Simulation summary

crystal; space group; system; expt.; method; remark; total magnetic moment per atom [Bohr magnetons per atom]
tetragonal ClEuF; P4/nmm; -; -; HSEsol; -; 2.33
monoclinic MoNbS8TaZr; Pm; superlattice, 2/2 stacking; -; optPBE-vdW; -; 0.07
tetragonal Cl2Eu2FH; P-4m2; superlattice, 1/1 stacking; -; WC; -; 2.33
MnCoFe6Pd2Ni2; Pm; 1 + 1 superlattice; -; PBEsol; doubtful; 1.31
Fe2CoGa; F-43m; -; Fe2CoGa (L2_1, Fm-3m): saturation moment per atom 1.27 μB; LAK; -; 1.76
hexagonal CeCu2LaSi2; P-6m2; superlattice, 2/2 stacking; -; TASK; -; 0.17
Ce2CuAgO2S2; P21/m; 2 + 2 superlattice; -; HSE06; -; 0.25
IrCo4; C2/m; -; -; LDA; -; 0.99